Computed values

Formula & Symmetry & Case & Method & Remark & Result \\
\hline
a-TiO$_{2}$ with an OH site density of 4.1 sites/nm² & - & reaction O-H* + Ru(tmm)(CO)3 → O-Ru(CO)3(tmm·H)* (Ru(tmm)(CO)3 = tricarbonyl(trimethylenemethane)ruthenium) at a full inhibitor layer of acetic acid (bound by AcOH + OH* → C2H3O2* + H2O; 4.1 per nm²), less one molecule per cell,, surface cell area 1.46 nm², p = 10 Pa & transition-state theory on r2SCAN+rVV10 & not checked against measurements; one patch of a glass that a learned potential made; with estimated vibrations & k$_{B}$ T² d ln k/dT for the reaction from the adsorbed state at 250 °C 1.01 eV; log10 A (s⁻¹), reaction from the adsorbed state, 250 °C 12.4; log k (base 10, k in s⁻¹) for the surface reaction from the adsorbed state at 250 °C 2.7; log10 of the reverse rate constant in s⁻¹ at 250 °C 1.0; log₁₀ of the forward reaction rate per surface site (s⁻¹) at 250 °C, back reaction ignored -4.2 \\
otherwise clean Si(001)-2×1 with an in-plane strain of +3.0% & - & reaction PH2* → PH* + H* (decomposition of an adsorbed fragment; the group's H moves to a surface Si atom that is two bonds from its site, and its P atom bonds to a surface Si atom that is two bonds from its site) at the two atoms of one dimer (Si-PH2 and Si-H), 2.51 nm² slab cell & transition-state theory on rev-vdW-DF2//r2SCAN+rVV10 & r2SCAN+rVV10 missed its lab check on barriers; a bare dimer is flat rather than buckled in some state; a spin crossing wasn't calculated; its electronic state is in doubt; on this stretched face a flat dimer may be lower & log10 k$_{IS}$→TS (k in s⁻¹, IS = start of the path) at 400 °C 7.4; log10 k$_{IS}$→TS (k in s⁻¹, IS = start of the path) at 600 °C 8.5; log10 k$_{IS}$→TS (k in s⁻¹, IS = start of the path) at 800 °C 9.2; log10 k$_{IS}$→TS (k in s⁻¹, IS = start of the path) at 1000 °C 9.7 \\
dissociation of Ru(TMM)(CO)$_{3}$* into Ru(CO)$_{3}$* and TMM* on Ru(0001) & - & tmm: trimethylenemethane & harmonic transition-state theory on RPBE//rev-vdW-DF2 & DFT didn't follow the whole path & log10(k$_{f}$/s⁻¹) at 200 °C 5.6; log10(k$_{f}$/s⁻¹) at 300 °C 6.8; log10(k$_{f}$/s⁻¹) at 400 °C 7.6; log10 of the site-normalized backward rate constant in s⁻¹ at unit coverages, 300 °C -1.6; log10 of the reaction probability per gas-surface collision at 300 °C -1.7 \\
a-InGaZnO (In:Ga:Zn = 1:3:2) & - & O atom (bonded to 1 In, 2 Ga and 1 Zn; 3.02 Å from the defect) at an O vacancy (charge +2; the missing O was bonded to 1 In and 2 Ga; nearest metals Ga at 2.2 Å, In at 2.6 Å, Ga at 3.0 Å, Zn at 3.4 Å and In at 3.5 Å) & r2SCAN & not checked against measurements; a learned potential made the glass; includes a lasting rearrangement of the glass; without the cell's charged background, about 0.2 eV higher per unit of positive charge; with the core hole its sign may differ & initial-state O 1s core-level binding energy shift relative to the O average in the defect-free film 0.60 eV; initial-state chemical shift of the O 1s XPS binding energy from the same atom's defect-free value -0.06 eV \\
Si2N• center near the Si$_{2}$N$_{2}$O/Si(001) interface & - & 4.6 Å into the amorphous Si2N2O from interface 1, total charge 0, reaction: N• + H2 → N-H + H & RPBE & one path at one site in one model; not checked against measurements & reverse barrier 0.30 eV \\
a-SiO$_{2}$ with an OH site density of 4.1 sites/nm² & - & reaction OH* + PhCOOH → C7H5O2* + H2O (PhCOOH = benzoic acid), surface cell area 1.45 nm², p = 10 Pa & transition-state theory on ωB97M-V//r2SCAN+rVV10 & r2SCAN+rVV10 missed its lab check on sticking probabilities; an unconfirmed saddle; one patch of a glass that a learned potential made; the slab has a lower form; with estimated vibrations & base-10 logarithm of the per-site net rate in s⁻¹ at 150 °C, assuming no competing reactions -0.2; base-10 logarithm of the per-site net rate in s⁻¹ at 250 °C, assuming no competing reactions 0.5; base-10 logarithm of the per-site net rate in s⁻¹ at 350 °C, assuming no competing reactions 0.3; base-10 logarithm of the per-site net rate in s⁻¹ at 450 °C, assuming no competing reactions 0.2 \\
HfBr$_{3}$ bound to the Si-terminated (210) face of HfSi (unit cell with b < c < a) & - & - & rev-vdW-DF2 & this method missed its lab check & adsorption energy (negative values indicate binding) -4.02 eV; formation energy referenced to solid Hf and gas-phase HBr and H$_{2}$ -6.54 eV \\
surface reaction SiH$_{2}$CH$_{3}$(a) → CH$_{3}$(a) + SiH$_{2}$(a) over Si-terminated IrSi(011) (axes b < a < c) & - & - & optB88-vdW//rev-vdW-DF2 & the same calculation in rev-vdW-DF2 missed its lab check & intrinsic activation energy of the surface step, from the adsorbed reactant 0.93 eV \\
hexagonal niobium disilicide & P6$_{2}$22 & native Nb interstitial & PBEsol + transition-state theory with r2SCAN vibrations & the same calculation in r2SCAN missed its lab check on diffusion in compounds & log10 D$_{d}$ ∥ c (defect diffusivity in cm²/s, T = 300 °C) -9.4 \\
Ba-substituted perovskite SrTiO$_{3}$ (2 Ba on Sr sites per 8 formula units) & - & stress-free SQS, one configuration, sp. gr. Cm, pseudocubic c ≥ b ≥ a & PBEsol on r2SCAN+rVV10 geometries & not checked against measurements & mean Born effective charge Z*$_{aa}$ of Ti 7.13 e; mean Born effective charge Z*$_{bb}$ of Ti 6.87 e; Born effective charge along c averaged over all Ti ions 6.87 e; mean Born effective charge Z*$_{aa}$ of O -3.25 e; mean Born effective charge Z*$_{bb}$ of O -3.16 e; Born effective charge along c averaged over all O ions -3.16 e \\
Si_Co substitutional defect at the coincidence-site interface of B20-type CoSi(001) and Ti-terminated TiN(111) & - & Γ = 1/1.15 nm⁻² (antisite atoms), 6:15 surface-cell registry, azimuthal rotation 0°, TiN strained 1.5% and -2.4% & r2SCAN & not checked against measurements; an idealized interface, with no sites tried inside the TiN; the host has moments that may be an artifact; the interface was relaxed in a higher electronic state; the conductor would break within itself first & free-surface segregation energy in CoSi, antisite on the CoSi fracture surface, referenced to a bulk substitutional site (negative if bound) -2.49 eV \\
Ge(100)-(2×1):H,OH (one of each per dimer, OH at the same end of every dimer in a row) & - & gain peak (mostly the antisymmetric C-H stretch of CH3 bonded to N; the 3rd highest in wavenumber of 3 such) in the infrared difference spectrum (after less before, reacting groups only, field normal to the surface, 20 cm-1 line width) of the step O-H* + Hf(NMe2)4 → O-Hf(NMe2)3* + HNMe2, lateral cell size 1.3 nm² & r2SCAN+rVV10 & not checked against measurements; this method's intensities are noisy on Si and Ge, and weak ones by twofold or more; the product may have lower forms & height-matched single-line IR intensity gained per simulation cell 44 km/mol \\
orthorhombic Ni$_{5}$Al$_{3}$ & Cmmm & r²SCAN geometry, c < a < b setting & LAK + Boltzmann transport with a constant relaxation time & the same calculation in r2SCAN missed its lab check on Hall coefficients for a constant mean free path & weak-field ordinary Hall coefficient at 295 K with the magnetic field along the a axis -0.415 ×10⁻¹⁰ m³/C; ordinary Hall coefficient for B ∥ b and ω$_{cτ}$ ≪ 1 at 295 K (R$_{H}$ < 0 for electrons) -2.62 ×10⁻¹⁰ m³/C; ordinary Hall coefficient R$_{0}$ in the low-field limit (T = 295 K, H ∥ c, negative for electrons) -0.318 ×10⁻¹⁰ m³/C; ordinary Hall coefficient R$_{0}$ in the weak-field limit at 295 K, averaged over directions (negative for electron-like carriers) -1.12 ×10⁻¹⁰ m³/C \\
gaseous nitrosyl fluoride (FNO) & - & O atom (bonded to N), isolated molecule & RPBE ΔSCF on r2SCAN+rVV10 geometries & - & O 1s core ionization energy (vacuum-level reference, calibrated using one measured peak) 543.51 eV; ΔBE(O 1s) vs. gas-phase H$_{2}$O (reference O bonded to 2 H) 3.62 eV \\
gas-phase dissociation GaH(OEt) → GaH + OEt & - & - & r2SCAN-D4//ωB97X-D3(BJ) & not checked against measurements; a structure keeps a stray imaginary mode & bond dissociation energy D_0 2.39 eV \\
Ni replacing Si at a (011) twin boundary in NiSi (MnP-type) & - & segregant areal density 1.51 nm^-2 & r2SCAN + Landauer transport & this method missed its lab check on pure metals' clean boundaries; the solute hardly binds there; the solute's site lies off the boundary plane; may not be converged & segregation-induced change in GB specific resistance 0.23 fΩ m²; area-specific resistance 2.07 fΩ m²; average reflection probability R 53.8 %; area-normalized Landauer conductance 0.2602 ×10¹⁵ S/m² \\